Calculated properties

formula	space group	functional	result
Sr2Ag3GaAl4	P-4m2	DFT (r2SCAN)	number of electrons in occupied 4d states per Ag atom 9.7; E$_{F}$-referenced center of mass of the occupied Ag 4d partial DOS -5.50 eV; number of electrons in occupied 4s states per Ga atom 1.1; E$_{F}$-referenced center of mass of the occupied Ga 4s partial DOS -6.58 eV; number of electrons in occupied 4p states per Ga atom 2.5; E$_{F}$-referenced center of mass of the occupied Ga 4p partial DOS -2.98 eV
PtCuLa$_{2}$O$_{6}$	C2/m	r2SCAN+U	number of electrons in occupied 5d states per Pt atom 7.6; DOS-weighted average of E − E$_{VBM}$ over occupied Pt 5d states -3.60 eV; number of electrons in occupied 2p states per O atom 4.9; DOS-weighted average of E − E$_{VBM}$ over occupied O 2p states -2.97 eV
RhZnIn	Cmcm	DFT (r2SCAN)	number of electrons in occupied 5p states per In atom 2.3; E$_{F}$-referenced center of mass of the occupied In 5p partial DOS -3.43 eV
Na$_{2}$Fe(SO$_{4}$)$_{2}$·2H$_{2}$O	P2$_{1}$/c	r2SCAN+U	number of electrons in occupied 3d states per Fe atom 6.2; DOS-weighted average of E − E$_{VBM}$ over occupied Fe 3d states -3.12 eV; number of electrons in occupied 1s states per H atom 0.4; DOS-weighted average of E − E$_{VBM}$ over occupied H 1s states -8.70 eV; number of electrons in occupied 3p states per S atom 1.2; DOS-weighted average of E − E$_{VBM}$ over occupied S 3p states -7.62 eV